First-principles data

* Sc2Cu3Si (P6_3/mmc): r2SCAN Sc 3d orbital occupancy per atom 2.0, occupied Sc 3d band center relative to the Fermi level -2.18 eV, Cu 3d orbital occupancy per atom 9.7, occupied Cu 3d band center relative to the Fermi level -3.63 eV, Si 3p orbital occupancy per atom 3.6, occupied Si 3p band center relative to the Fermi level -3.65 eV